First-principles data

clean NiAl(110) surface, C atom (bonded to 2 H, C and S) of intact adsorbed BuSH, adsorbate coverage of 1.08 per nm²; r2SCAN+rVV10; shortest bond length C-H: 1.09 Å; longest bond length C-H: 1.10 Å; bond length C-C: 1.52 Å; bond length C-S: 1.84 Å; height above the adsorbate-free surface's top heavy atom: 3.2 Å
adsorbate-free CoSi2(111) cut to expose an intact Si-Co-Si sandwich layer, C atom (bonded to 3 H and N; one of 4 alike) of intact adsorbed Zr(NEtMe)4, adsorbate coverage of 0.91 per nm²; r2SCAN+rVV10; shortest bond length C-H: 1.09 Å; longest bond length C-H: 1.10 Å; bond length C-N: 1.48 Å; height above the adsorbate-free surface's top heavy atom: 2.5 Å
bare, unpassivated amorphous InGaZnO4, C atom (in C2H5; bonded to 3 H and C) of reacted ZnEt2 (split into C2H5Zn (on O) and C2H5 (on In)), adsorbate coverage of 0.86 per nm²; r2SCAN+rVV10 (remark: one small patch, and a learned potential made the glass; other products may be lower); shortest bond length C-H: 1.09 Å; longest bond length C-H: 1.10 Å; bond length C-C: 1.53 Å; height above the adsorbate-free surface's top heavy atom: 0.9 Å
(0001) surface of β-Si3N4 with NH2 and NH coverages of 6.0 and 6.0 nm⁻², C atom (bonded to 3 H and Al; one of 2 alike) of intact adsorbed AlHMe2, adsorbate coverage of 0.67 per nm²; r2SCAN+rVV10; shortest bond length C-H: 1.09 Å; longest bond length C-H: 1.10 Å; bond length C-Al: 1.98 Å; height above the adsorbate-free surface's top heavy atom: 2.7 Å
adsorbate-free Mo(110), C atom (bonded to 2 H and 2 C; one of 2 alike) of intact adsorbed (benzene)(1,3-cyclohexadiene)ruthenium, adsorbate coverage of 0.89 per nm²; r2SCAN+rVV10 (remark: partly dissociated, with a bond stretched by over 18%); shortest bond length C-H: 1.09 Å; longest bond length C-H: 1.10 Å; shortest bond length C-C: 1.52 Å; longest bond length C-C: 1.54 Å; height above the adsorbate-free surface's top heavy atom: 4.6 Å
amorphous SiO2 with 4.1 OH per nm², C atom (in C6H20AlN3; bonded to 3 H and N; C-N 1.45 Å; one of 2 alike) of reacted Al(NMe2)3 (turned into C6H20AlN3 (with H2 from the slab, on O)), coverage 0.69 per nm²; r2SCAN+rVV10 (remark: one small patch, and a learned potential made the glass; the surface is metastable, as it has a lower form; other products may be lower); shortest bond length C-H: 1.09 Å; longest bond length C-H: 1.10 Å; height above the adsorbate-free surface's top heavy atom: 1.8 Å
distorted, bare (100) slab of cubic TaN, C atom (in C3H9Si; bonded to 3 H and Si; C-Si 1.92 Å) of reacted SiMe3Cl (split into C3H9Si (on Ta) and Cl (on Ta)), adsorbate coverage of 0.65 per nm²; r2SCAN+rVV10 (remark: the thin slab distorts; the surface is metastable, as it has a lower form; other products may be lower); shortest bond length C-H: 1.09 Å; longest bond length C-H: 1.11 Å; height above the adsorbate-free surface's top heavy atom: 2.2 Å
clean Si(100)-p(2×2) with buckled dimers, C atom (in C2H6N; bonded to 3 H and N; one of 2 alike) of reacted SiH(NMe2)3 (split into C4H13N2Si (on Si) and C2H6N (on Si)), adsorbate coverage of 0.85 per nm²; r2SCAN+rVV10 (remark: other products may be lower); shortest bond length C-H: 1.09 Å; longest bond length C-H: 1.11 Å; bond length C-N: 1.45 Å; height above the adsorbate-free surface's top heavy atom: 1.5 Å
clean RuAl(110) surface, C atom (in C4H9S; bonded to 3 H and C) of reacted BuSH (split into C4H9S (on Ru) and H (on Ru)), adsorbate coverage of 1.00 per nm²; r2SCAN+rVV10 (remark: other products may be lower); shortest bond length C-H: 1.09 Å; longest bond length C-H: 1.10 Å; bond length C-C: 1.52 Å; height above the adsorbate-free surface's top heavy atom: 3.6 Å
adsorbate-free Ru(0001), C atom (in C9H9O3Ru; bonded to 2 H, C and Ru, and to Ru of the surface) of the adsorbed product of the step Ru(dmbd)(CO)3 → C9H9O3Ru* + H* (Ru(dmbd)(CO)3 dissociates at a C-H bond of one of the diene's methyls; dmbd = 2,3-dimethylbutadiene), adsorbate coverage of 0.99 per nm²; r2SCAN+rVV10 (remark: the product may have lower forms); shortest bond length C-H: 1.08 Å; longest bond length C-H: 1.11 Å; bond length C-C: 1.46 Å; bond length C-Ru: 2.23 Å; bond length C-Ru (to the surface): 2.37 Å; height above the adsorbate-free surface's top heavy atom: 2.4 Å
amorphous Al2O3 surface at a coverage of 7.2 OH per nm², C atom (bonded to 3 H and C; one of 3 alike) of intact adsorbed AlEt3, adsorbate coverage of 0.90 per nm²; r2SCAN+rVV10 (remark: one small patch, and a learned potential made the glass; the surface is metastable, as it has a lower form); shortest bond length C-H: 1.09 Å; longest bond length C-H: 1.10 Å; bond length C-C: 1.54 Å; height above the adsorbate-free surface's top heavy atom: 0.1 Å
4H-SiC(0001), with one OH on each top Si atom, C atom (in C6H18HfN3; bonded to 3 H and N; one of 6 alike) of the adsorbed product of the step O-H* + Hf(NMe2)4 → O-Hf(NMe2)3* + HNMe2, coverage 1.02 per nm²; r2SCAN+rVV10 (remark: an idealized termination; the product may have lower forms); shortest bond length C-H: 1.09 Å; longest bond length C-H: 1.10 Å; bond length C-N: 1.46 Å; height above the adsorbate-free surface's top heavy atom: 2.7 Å
Ir(111) with a quarter monolayer of O adsorbed at fcc hollows in a (2×2) pattern, C atom (bonded to 3 H and N; C-N 1.38 Å) of intact adsorbed SiMe3(NMe2), adsorbate coverage of 0.98 per nm²; r2SCAN+rVV10 (remark: at best metastable, as a reacted form is lower); shortest bond length C-H: 1.09 Å; longest bond length C-H: 1.24 Å; height above the adsorbate-free surface's top heavy atom: 1.8 Å
adsorbate-free Cu(111), C atom (bonded to 3 H and C; one of 2 alike) of intact adsorbed acetylacetone (enol), adsorbate coverage of 1.14 per nm²; r2SCAN+rVV10; shortest bond length C-H: 1.09 Å; longest bond length C-H: 1.10 Å; bond length C-C: 1.49 Å; height above the adsorbate-free surface's top heavy atom: 3.2 Å
clean C54-TiSi2(001), C atom (in C2H6NSn; bonded to 3 H and N) of reacted Sn(NMe2)4 (split into C2H6NSn (on Si and Ti), 2 × C2H6N (on Ti) and C2H6N (on Si)), adsorbate coverage of 0.64 per nm²; r2SCAN+rVV10 (remark: the thin slab distorts; the surface is metastable, as it has a lower form; other products may be lower); shortest bond length C-H: 1.09 Å; longest bond length C-H: 1.10 Å; bond length C-N: 1.45 Å; height above the adsorbate-free surface's top heavy atom: 4.6 Å
clean monoclinic HfO2(-111) surface, C atom (in C3H8N; bonded to 3 H and N) of the adsorbed product of the step Hf(NEtMe)4 → Hf(NEtMe)3* + NEtMe*, adsorbate coverage of 0.76 per nm²; r2SCAN+rVV10 (remark: the product may have lower forms); shortest bond length C-H: 1.09 Å; longest bond length C-H: 1.10 Å; bond length C-N: 1.45 Å; height above the adsorbate-free surface's top heavy atom: 2.0 Å
adsorbate-free W(110), C atom (in CH3; bonded to 3 H, and to 3 W of the surface; one of 2 alike) of reacted HfCp2Me2 (split into C10H10Hf (on W) and 2 × CH3 (on W)), adsorbate coverage of 0.88 per nm²; r2SCAN+rVV10 (remark: other products may be lower); shortest bond length C-H: 1.10 Å; longest bond length C-H: 1.17 Å; shortest bond length C-W (to the surface): 2.24 Å; longest bond length C-W (to the surface): 2.46 Å; height above the adsorbate-free surface's top heavy atom: 1.7 Å
gaseous tris(dimethylamido)(isopropyl)tin (Sn(iPr)(NMe2)3), C atom (bonded to 3 H and N; one of 6 alike), in the isolated-molecule limit; r2SCAN+rVV10; shortest bond length C-H: 1.09 Å; longest bond length C-H: 1.10 Å; bond length C-N: 1.45 Å
(10-10) surface of AlN with one NH2 group bound to each outermost aluminum atom and one hydrogen atom to each outermost nitrogen atom, C atom (in CH3Al; bonded to 3 H and Al) of the adsorbed product of the step N-H* + N-AlMe2* → (N)2AlMe* + CH4 (earlier: AlMe3 monomer binds at N-H and loses Me as CH4), adsorbate coverage of 1.08 per nm²; r2SCAN+rVV10 (remark: the product may have lower forms); shortest bond length C-H: 1.09 Å; longest bond length C-H: 1.10 Å; bond length C-Al: 1.96 Å; height above the adsorbate-free surface's top heavy atom: 1.7 Å
clean TiN(100) surface, C atom (bonded to 3 H and N; one of 2 alike) of intact adsorbed SiMe3(NMe2), adsorbate coverage of 0.86 per nm²; r2SCAN+rVV10; shortest bond length C-H: 1.09 Å; longest bond length C-H: 1.10 Å; bond length C-N: 1.48 Å; height above the adsorbate-free surface's top heavy atom: 2.8 Å